r²SCAN molecular dynamics gives the recoil ejection of SiHF from the surface of Si0.5Ge0.5(100)-(2×1), with one H on each dimer atom, then modified (added HF: 3.3 per nm²) (kick along the outward normal to the group SiHF as a whole, which has 2 Si-Ge bonds to the surface and whose Si lies 3.13 Å below the highest atom, 1.22 nm² cell at 0 K, one trajectory after a recoil of 5.479 eV) an outward z-displacement of SiHF at time 11.8 fs of 0.540 Å, an outward z-displacement of SiHF at time 23.8 fs of 1.01 Å, an outward z-displacement of SiHF at time 40.3 fs of 1.51 Å, an outward z-displacement of SiHF at time 65.8 fs of 2 Å, an outward z-displacement of SiHF at time 106.3 fs of 2.5 Å and an outward z-displacement of SiHF at time 154.28 fs of 3 Å.